r2SCAN gives 4H-ZnS (P63mc) a calculated least direct gap of 2.74 eV. In experiments on it, the band gap is 3.85 eV (4H).

r2SCANh predicts that TlGa25SbAs25 (P1) has a net moment of 0.00 μB per atom.

r2SCAN gives KTiO(OH)3(201) (P213) a surface energy of 0.26 J/m².

r2SCAN+D4 gives LiB18N18 (C2/m) a volume of 8.7 Å³ per atom.

r2SCAN+rVV10 predicts that Ba2Ac2GeSe2S (Pmma) has an energy of formation of -1.99 eV per atom.

HSEsol predicts that Pb7Al16CrSe16S16 (P2) has an energy of formation of -0.99 eV per atom.

r2SCAN+rVV10 predicts that Ru2VGe (Fm-3m) has a shear modulus of 124 GPa and a Young's modulus of 321 GPa.

HSE06 predicts that Rb2CuTaSe4 (Fddd) has a calculated band gap of 2.39 eV.

r2SCAN predicts that Cs2LaPd5As2 (Cmcm) has a bulk modulus of 28 GPa.

r2SCAN predicts that FeCoSn2 (P2/m) has a volume of 17.7 Å³ per atom.

r2SCAN gives LiLa12Sn2VO24 (R3) a volume of 17.0 Å³ per atom.

HSE06 gives CuPt-ordered Ga2AsP a calculated least direct gap of 1.81 eV, a calculated band gap with spin-orbit coupling of 1.71 eV, a density of 4.71 g/cm³ and an energy above competing phases of 11 meV/atom. As measured, GaP0.5As0.5 (alloy, F-43m) has a smallest direct gap of 2.04 eV (polycrystal, 1e+17 carriers per cm³, 300 K, electroreflectance) and a band gap of 2.05 eV.

r2SCAN gives LiMn6Si6 (P6/mmm) a density of 4.95 g/cm³, an energy above competing phases of 83 meV/atom, a cohesive energy of 4.01 eV/atom and a states at Fermi level of 0.34 per eV per atom.

r2SCAN predicts that La17ScZn18Si18 (P-62m) has an energy of formation of -0.70 eV per atom.

r2SCAN+rVV10 predicts that Cd31ReTe24Se8 (Cmm2) has a density of 5.82 g/cm³, an energy above competing phases of 67 meV/atom and a cohesive energy of 2.54 eV/atom.

r2SCAN gives NaSi6N4(041) (Cc) (remark: may be polar) a surface energy of 1.60 J/m².